DFT results

formula	space group	system	functional	remark	result
PtSnTe3S	P3m1	-	r²SCAN+D3(BJ)	without LO-TO splitting	highest-frequency Γ mode without LO–TO splitting 250 cm-1
TiPtS3Te	P3m1, no. 156	in the ZrPtS3Te lattice	r²SCAN+D3(BJ)	-	theoretical energy band gap 0.00 eV
ZrNbAs	I4/mmm, no. 139	(001) plane strained biaxially by -0.8%	TM	-	cell volume per atom 18.0 Å³/atom
Cd2MgHg2ZnS6	Cm	-	WC	-	E_form -0.66 eV/atom